At the hybrid DFT (HSE06) level, Mo on Al's site in wurtzite AlN [P63mc] (charge +2, spin 1/2, about Cs symmetry, nucleus: Al with 4 N at 1.87 to 1.96 Å, 3.2 Å from the atom with the most spin, mean of 2 alike) (remark: the isotropic part lacks core polarization) shows a ²⁷Al isotropic hyperfine coupling constant of 14.5 MHz and a ²⁷Al dipolar hyperfine coupling b (A∥ = a_iso + 2b) of 2.00 MHz.
At the DD-PBE0 on HSE06 geometries level, a pair made of Ca substituting for Al and F substituting for O in α-alumina [R-3c, #167] (charge -1, spin 1/2, about C1 symmetry, nucleus: Al with 5 O at 1.81 to 2.04 Å, 2.72 Å from the atom with the most spin) (remark: this charge is never the stable one; the isotropic part lacks core polarization) shows a ²⁷Al isotropic hyperfine coupling constant of 131 MHz and a ²⁷Al dipolar hyperfine coupling b (A∥ = a_iso + 2b) of 8.49 MHz.